[HSE06 hybrid DFT] wurtzite ZnO, Pt substituting for Zn (PtZn), charge -1, spin 1/2, about Cs symmetry, nucleus: O with 4 Zn at 1.94 to 1.99 Å, 3.18 Å from the atom with the most spin: net p spin on the atom (in its PAW sphere) = 0.008 electrons
[HSE06 hybrid DFT] h-BN, Mg-vacancy pair (MgB–VN), at the measured lattice, charge +1, spin 1/2, about Cs symmetry, nucleus: N with 3 B at 1.46 to 1.49 Å, 2.5 Å from the atom with the most spin, mean of 2 alike: net p spin on the atom (in its PAW sphere) = 0.005 electrons
[HSE06 hybrid DFT] baddeleyite (ZrO2), Pt substituting for Zr (PtZr), charge +2, spin 1, about C1 symmetry, nucleus: O with 1 Pt at 1.95 Å and 3 Zr at 2.27 to 2.65 Å, 3.02 Å from the atom with the most spin (remark: a lower, rearranged state exists): net p spin on the atom (in its PAW sphere) = 0.230 electrons
[HSE06 hybrid DFT] wurtzite AlN, Be-Mg pair (BeAl–MgAl), charge 0, spin 1, about C1 symmetry, nucleus: Be with 3 N at 1.68 to 1.70 Å, part of the defect, 2.58 Å from the atom with the most spin: net p spin on the atom (in its PAW sphere) = -0.006 electrons